PtPdSe4 (C2/m, no. 12) / r2SCAN+D3(BJ) / shortest distance from Pt to its first shell of neighbours 2.508 Å / longest distance from Pt to its first shell of neighbours 2.515 Å